{"formula": "regular Si-Si bond with added 2 F near the interface of SiO2 on relaxed Si0.25Ge0.75(001)", "case": "0.7 Å into the Si0.25Ge0.75 from interface 2", "xc": "r²SCAN", "remark": "one site in one model; not checked against measurements", "binding energy (positive if bound) relative to 2 separate atoms of interstitial F 8.6 Å into the Si0.25Ge0.75 (Fermi level at the VBM of Si0.25Ge0.75) [eV]": 4.22, "binding energy (positive if bound) relative to 2 separate atoms of interstitial F 8.6 Å into the Si0.25Ge0.75 (Fermi level at mid-gap of Si0.25Ge0.75) [eV]": 3.75, "binding energy (positive if bound) relative to 2 separate atoms of interstitial F 8.6 Å into the Si0.25Ge0.75 (Fermi level at the CBM of Si0.25Ge0.75) [eV]": 3.27}